DFT results

Q: What does r2SCAN give for Pd₂Zn₃Al [C2/c]?
A: The mean Bader atomic volume of palladium is 19.0 Å³, the mean Bader atomic volume of zinc is 12.6 Å³ and the mean Bader atomic volume of aluminum is 8.2 Å³.

Task: estimate the r2SCAN result for ordered AuIn₀.₅Al₀.₅ [P2₁/m].
Answer: mean Bader atomic volume of gold 25.0 Å³, mean Bader atomic volume of indium 18.5 Å³ and mean Bader atomic volume of aluminum 7.5 Å³